Crystal	Symmetry	Case	Functional	Result	lab value
rhombohedral PdPtTe$_{2}$	R3m	$\mathrm{Bi_{Te}}$ center (next to 3 Pd), 1 in 14	optB88-vdW	N(E) within ~0.4 eV of E$_{F}$ 0.476 states/eV per atom	-
monoclinic Sc$_{6}$TaNbO$_{14}$	C2	-	DFT-PBE	average electron effective mass 1.57 m₀	-
PbSn4Se5	I4/mmm	-	DFT-HSE06	calculated width of the largest electronic gap close to E$_{F}$ 0.230 eV; calculated E$_{gap}$ (HOMO-LUMO) 0.230 eV	-
orthorhombic molybdenum hemicarbide	-	(010) facet, 12.1 Å film	DFT-PBEsol	work function φ 3.86 eV	Mo2C (phase not stated): work function 4.74 eV